First-principles data

Crystal, Symmetry, System, Functional, Volume per atom [Å3/atom]
Ba-Ga compound BaGa, R-3m, under uniaxial strain of -3% in the [11-20] direction, HSE06 hybrid DFT, 38.9
TiPH, F-43m, -, HSE06 hybrid DFT, 14.1